Simulation summary

According to GGA-PBEsol, the band of the Mo-O stretch of O bonded to Mo and Si (mixed with the Si-O stretch of O bonded to Mo and Si; one mode per cell) at the reacting site after the step O-MoCl4* + H2O + H2O → O-MoCl3(OH)* + HCl + H2O (earlier: MoCl5 binds at O-H and loses Cl as HCl) on low-cristobalite SiO2(101) (single-silanol coverage: 4.9 nm⁻²) (1.6 nm² surface cell) (remark: the product may have lower forms) has a mean length of the bonds involved in the stretch of 1.797 Å.